Computed values

According to r2SCAN, a (001) slab of LuZrF7 [P21] has a CO adsorption energy with the functional used in this calculation of -0.30 eV.
At the r2SCAN+rVV10 level, a (111) slab of HfGe7Se16 [P-4] (slab: large) shows a CO adsorption energy with the functional used in this calculation of -0.86 eV.
According to r2SCAN+rVV10, a (11-20) slab of NaSc6RhI12 [R-3] has a CO adsorption energy with the functional used in this calculation of -0.74 eV and an internal bond length r of CO(ads) of 1.127 Å.
At the r2SCAN+rVV10 level, the (11-20) surface of NaSc6RuI12 [R-3] shows a CO adsorption energy with the functional used in this calculation of -0.72 eV and an internal bond length r of CO(ads) of 1.126 Å.
At the r2SCAN level, a (310) slab of LiMg4CrF12 [P21212] shows a CO adsorption energy with the functional used in this calculation of -1.09 eV and an internal bond length r of CO(ads) of 1.118 Å.